DFT results

We ran r2SCAN+rVV10 on the 197Au Mössbauer spectrum of Sr2AuP2 (C2/m) and found that its quadrupole splitting (Au) is 5.46 mm/s, its field gradient Vzz (Au) is 51.3 ×10²¹ V/m² and its field gradient's asymmetry (Au) is 0.14. We ran r2SCAN with spin–orbit coupling on NiPd₂Pt₆ (C2/m, #12) and found that its magnetic anisotropy constant is 0.070 MJ/m³ and its magnetic anisotropy energy is 0.058 meV per magnetic atom.